* Hf3ZrO8 (space group P1), (1-11) surface: r2SCAN+rVV10 (remark: may be polar) E_surf 1.90 J m-2
* stannite Cu2GeS4Zn(102) slab: r2SCAN meta-GGA E_surf 0.57 J m-2
* MnMoZr(031) slab (space group #74): r2SCAN meta-GGA E_surf 2.29 J m-2
* O6PdSrTe(0001) slab (space group #149): r2SCAN meta-GGA (remark: may be polar) E_surf 1.85 J m-2
* CuGa2O4(110) slab (space group #141): r2SCAN+rVV10 E_surf 1.35 J m-2
* Ni(110) slab: r2SCAN meta-GGA E_surf 2.54 J m-2; vs observed: Ni (Fm-3m): mean surface energy 2.28 J/m² (solid-vapor surface)
* Fe3Ir (space group Fm-3m), (331) surface: r2SCAN meta-GGA E_surf 2.62 J m-2
* CuPt2Sn4(01-15) slab (space group #166): r2SCAN+rVV10 (remark: perhaps lowered by a distortion) E_surf 0.49 J m-2
* PrTh(01-15) slab (space group #166): r2SCAN meta-GGA E_surf 0.94 J m-2
* CaS4Sr3(201) slab (space group #65): r2SCAN+rVV10 E_surf 0.57 J m-2
* HfZr3(0001) slab (space group #194): r2SCAN meta-GGA E_surf 1.81 J m-2
* B2N4Nd3(100) slab (space group #71): DFT (PBEsol) E_surf 1.51 J m-2